First-principles data

## Ag2SbAsSe2 (Pmn21)
LC-ωPBE results
remark: doubtful: it includes the strain energy of another functional's geometry
mixing energy relative to AgSbSe and AgAsSe in the Pnma structure: -8.573 meV per atom